Calculated properties

| formula | symmetry | functional | result |
|---|---|---|---|
| orthorhombic IrBaH5 | Pna21 | DFT-r2SCAN | mean Bader basin volume (Ba) 25.4 Å³; mean Bader basin volume (Ir) 19.8 Å³; mean Bader basin volume (H) 7.1 Å³ |
| orthorhombic Sn4Rh4Y3 | Immm | DFT-r2SCAN | volume 21.5 Å³/atom |
| tetragonal AgPt3Ni2 | P4/mmm | DFT-r2SCAN | interband ε2 (0.5 eV) 103; interband ε2 (0.75 eV) 63; interband ε2 (1 eV) 45; interband ε2 (1.25 eV) 35; interband ε2 (1.5 eV) 27; interband ε2 (2 eV) 20 |
| cubic IrAlBa2O6 | Fm-3m | DFT-r2SCAN | net magnetic moment 0.20 μB/atom |